DFT results

Hf2CAs in P63/mmc was studied in r2SCAN meta-GGA, where its EFG V_zz (Hf) equals -2.37 ×10²¹ V/m², its asymmetry parameter of the electric field gradient at Hf equals 0.00, its magnitude of the Hf quadrupole coupling constant equals 193 MHz, its highest Hf NQR frequency equals 41.4 MHz, its EFG V_zz (C) equals 0.12 ×10²¹ V/m² and its asymmetry parameter of the electric field gradient at C equals 0.00.